Compound & System & Functional & Remark & Result \\
\hline
reaction Ir(EtCp)(chd)* → Ir(cyclo[CH2CHCHCHCHCH])(EtCp)* + H* on Ir(211) precovered with 1.6 (EtCp) per nm² & 1.82 nm² cell, chd: 1,3-cyclohexadiene & harmonic transition-state theory on RPBE//rev-vdW-DF2 & may be too fast, as any rise to the separated fragments isn't counted & log10 of the reaction probability per collision from the gas (300 °C, if the layer doesn't block it) -23.7 \\
reaction MoCp2Cl2* → MoCpCl2* + (Cp)* on Mo(110) precovered with 1.7 (Cp) per nm² & 1.75 nm² surface supercell & harmonic transition-state theory on RPBE//rev-vdW-DF2 & the path may rise further; any barrier to entering the layer is left out; only an estimate, as no saddle converged; may be too fast, as any rise to the separated fragments isn't counted & log10 of the reaction probability per collision from the gas (300 °C, if the layer doesn't block it) -9.3 \\
reaction Rh(C2H4)2(Cp)* → Rh(C2H4)2* + (Cp)* on Rh(111) precovered with 10.2 O per nm² & 1.57 nm² surface supercell & harmonic transition-state theory on rev-vdW-DF2 & this method missed its lab check on clean surfaces' barriers; the barrier may be too high, as the path starts above the reactants' lowest state; DFT didn't follow the whole path; may be too fast, as any rise to the separated fragments isn't counted & log10 of the reaction probability per collision from the gas (300 °C, if the layer doesn't block it) -8.0 \\
reaction Ni(tmeda)Cl2* → NiCl2* + tmeda* on Ni/Si-terminated NiSi(111) precovered with 5.2 Cl per nm² & 1.54 nm² cell, tmeda: tetramethylethylenediamine & harmonic transition-state theory on rev-vdW-DF2 & this method missed its lab check on clean surfaces' barriers; the layer rearranges into a higher form than its reference, and a lower one may exist; the search may have missed a lower arrangement of the layer; the path may rise further; any barrier to entering the layer is left out; only an estimate, as no saddle converged; may be too fast, as any rise to the separated fragments isn't counted & log10 of the reaction probability per collision from the gas (300 °C, if the layer doesn't block it) 0.0 \\
splitting of surface-bound N$_2$H$_4$ into 2 surface-bound NH$_2$ fragments on the (0001) face of ruthenium already carrying 9.8 CO per square nanometer & 1.02 nm² surface supercell & harmonic transition-state theory on r²SCAN+rVV10//rev-vdW-DF2 & the same calculation in rev-vdW-DF2 missed its lab check on clean surfaces' barriers; any barrier to entering the layer is left out & log10 of the reaction probability per collision from the gas (300 °C, if the layer doesn't block it) 0.0 \\
dissociation of adsorbed Ta(CH$_3$)$_3$Cl$_2$ into adsorbed Ta(CH$_2$)(CH$_3$)$_2$Cl$_2$ and H on the Cl-covered, Al-terminated Al$_3$Ta(110) surface (7.2 Cl nm⁻²) & 1.4 nm² surface supercell & harmonic transition-state theory on optB88-vdW//rev-vdW-DF2 & the same calculation in rev-vdW-DF2 missed its lab check on clean surfaces' barriers; the layer has a lower arrangement that the search missed; the surface itself rearranges; counts from the reactant's rearranged layer; may include a further rebuilding of the surface; a lower path may have been missed; may be too fast, as any rise to the separated fragments isn't counted & log10 of the reaction probability per collision from the gas (300 °C, if the layer doesn't block it) -10.4 \\
decomposition of adsorbed WF$_6$ to adsorbed WF$_5$ and adsorbed F on silicon-terminated tetragonal WSi$_2$(112) with 14.5 extra silicon atoms preadsorbed per square nanometer & 1.24 nm² surface supercell & harmonic transition-state theory on rev-vdW-DF2 & this method missed its lab check on clean surfaces' barriers; the search may have missed a lower arrangement of the layer; the saddle is mainly another motion than the bond's breaking; may be too fast, as any rise to the separated fragments isn't counted & log10 of the reaction probability per collision from the gas (300 °C) -1.1 \\
reaction Cu(dmap)2* → Cu(CH3N(CH3)CH2C(CH3)O)(dmap)* + H* on Al/Cu-terminated θ-CuAl2(101) & dmap: 1-dimethylamino-2-propoxide & harmonic transition-state theory on rev-vdW-DF2 & this method missed its lab check on barriers; the barrier may be far too high, as the path may not begin at the reactant's lowest pose; it probably has a faster way to split & log10 of the reaction probability per collision from the gas (300 °C) 0.0 \\
reaction Co(tmeda)Cl2* → CoCl2* + tmeda* on Co/Si-terminated CoSi(100) precovered with 20.5 Co per nm² & 1.56 nm² cell, tmeda: tetramethylethylenediamine & harmonic transition-state theory on RPBE//rev-vdW-DF2 & may include the slab's own magnetism; only an estimate, as no saddle converged; may be too fast, as any rise to the separated fragments isn't counted & log10 of the reaction probability per collision from the gas (300 °C) 0.0 \\
Ti(CH$_3$)Cl$_3$* dissociation to TiCl$_3$* and CH$_3$* on the Al-terminated Al$_3$Ti(110) surface at a precoverage of 17.1 H nm⁻² & 1.4 nm² surface supercell & harmonic transition-state theory on rev-vdW-DF2 & this method missed its lab check on clean surfaces' barriers; the saddle has no imaginary mode on a rigid slab; the layer rearranges into a higher form than its reference, and a lower one may exist; the search may have missed a lower arrangement of the layer; any barrier to entering the layer is left out; may be too fast, as any rise to the separated fragments isn't counted & log10 of the reaction probability per collision from the gas (300 °C, if the layer doesn't block it) 0.0 \\
dissociation of adsorbed SiHCl$_3$ into SiHCl$_2$* and Cl* on Si-terminated CoSi$_2$(111) bearing 6.3 CH$_2$CHCH$_2$ per nm² & 1.12 nm² surface supercell & harmonic transition-state theory on RPBE//rev-vdW-DF2 & the surface itself rearranges; the search may have missed a lower arrangement of the layer; the barrier may be too low, as DFT didn't follow the whole path & log10 of the reaction probability per collision from the gas (300 °C, if the layer doesn't block it) -45.0 \\
reaction Al(C$_2$H$_5$)$_3$* → Al(C$_2$H$_5$)$_2$* + C$_2$H$_5$* on Al/Co-terminated CoAl(110) precovered with 2.2 CH$_2$CHCH$_2$ per nm² & 0.91 nm² surface supercell & harmonic transition-state theory on r²SCAN+rVV10//rev-vdW-DF2 & the same calculation in rev-vdW-DF2 missed its lab check on clean surfaces' barriers; no saddle, as the path falls straight to the products; the slab's lower magnetic state isn't used; may be too fast, as any rise to the separated fragments isn't counted & log10 of the reaction probability per collision from the gas (300 °C, if the layer doesn't block it) 0.0 \\
the reaction Al(EtCp)Cl2* → Al(EtCp)Cl* + Cl* on Al-terminated NiAl(100) & - & harmonic transition-state theory on r²SCAN+rVV10//rev-vdW-DF2 & the same calculation in rev-vdW-DF2 missed its lab check on barriers & log10 of the reaction probability per collision from the gas (300 °C) 0.0 \\
dissociation of adsorbed SiH$_3$CH$_3$ into SiH$_2$CH$_3$* and H* on Si-terminated Mo$_3$Si(110) bearing 7.4 CH$_3$ per nm² & 1.35 nm² surface supercell & harmonic transition-state theory on r²SCAN+rVV10//rev-vdW-DF2 & the same calculation in rev-vdW-DF2 missed its lab check on clean surfaces' barriers; the layer has a lower arrangement that the search missed; the layer rearranges into a higher form than its reference, and a lower one may exist; any barrier to entering the layer is left out & log10 of the reaction probability per collision from the gas (300 °C, if the layer doesn't block it) -2.8 \\
reaction Pt(CH3)3(Cp)* → Pt(cyclo[CCHCHCHCH])(CH3)3* + H* on Si-terminated PtSi(011) (axes b < a < c) precovered with 17.7 Pt per nm² & 1.58 nm² surface supercell & harmonic transition-state theory on r²SCAN+rVV10//rev-vdW-DF2 & the same calculation in rev-vdW-DF2 missed its lab check on clean surfaces' barriers; the surface itself rearranges; may be too fast, as any rise to the separated fragments isn't counted & log10 of the reaction probability per collision from the gas (300 °C) 0.0 \\
SiHCl$_3$* → SiHCl$_2$* + Cl* step on a RhSi(011) surface (MnP type, b < a < c) terminated by Si and precovered with 12.6 Si atoms per nm² & 1.58 nm² surface supercell & harmonic transition-state theory on RPBE//rev-vdW-DF2 & the search may have missed a lower arrangement of the layer; the saddle is mainly another motion than the bond's breaking & log10 of the reaction probability per collision from the gas (300 °C) -12.7 \\
Al(CH$_3$)$_2$Cl* dissociating to Al(CH$_3$)$_2$* + Cl* on Al/Sc-terminated Al$_3$Sc(111) at 2.5 Me-amd/nm² & 2.03 nm² cell, Me-amd: N,N'-dimethylacetamidinate & harmonic transition-state theory on RPBE//rev-vdW-DF2 & may be too fast, as any rise to the separated fragments isn't counted & log10 of the reaction probability per collision from the gas (300 °C, if the layer doesn't block it) -17.4 \\
the reaction Al(CH3)3* → Al(CH3)2* + CH3* on Al/Ir-terminated IrAl(110) precovered with 7.8 Cl per nm² & 1.02 nm² cell & harmonic transition-state theory on optB88-vdW//rev-vdW-DF2 & the same calculation in rev-vdW-DF2 missed its lab check on clean surfaces' barriers; the layer rearranges into a higher form than its reference, and a lower one may exist; any barrier to entering the layer is left out; only an estimate, as no saddle converged & log10 of the reaction probability per collision from the gas (300 °C, if the layer doesn't block it) -0.8 \\
SiHCl$_3$* dissociation to SiHCl$_2$* + Cl* over F-precovered (13.2 nm⁻²), Si-terminated C54-TiSi$_2$(111) & 1.36 nm² surface supercell & harmonic transition-state theory on RPBE//rev-vdW-DF2 & the surface itself rearranges; counts from the reactant's rearranged layer; the search may have missed a lower arrangement of the layer; may include a further rebuilding of the surface; the layer is metastable; may be too fast, as any rise to the separated fragments isn't counted; further bonds break past the saddle & log10 of the reaction probability per collision from the gas (300 °C, if the layer doesn't block it) -33.8 \\
decomposition of adsorbed SiH$_3$CH$_3$ to adsorbed SiH$_2$CH$_3$ and adsorbed H on silicon-terminated tetragonal MoSi$_2$(112) with 16.9 extra silicon atoms preadsorbed per square nanometer & 1.24 nm² surface supercell & harmonic transition-state theory on RPBE//rev-vdW-DF2 & the layer has a lower arrangement that the search missed; the surface itself rearranges; counts from the reactant's rearranged layer & log10 of the reaction probability per collision from the gas (300 °C) -8.9 \\
the reaction Si2H6* → 2 SiH3* on Si-terminated IrSi(011) (axes b < a < c) precovered with 4.4 PF3 per nm² & 1.57 nm² cell & harmonic transition-state theory on RPBE//rev-vdW-DF2 & only an estimate, as no saddle converged; further bonds break past the saddle & log10 of the reaction probability per collision from the gas (300 °C, if the layer doesn't block it) -25.5 \\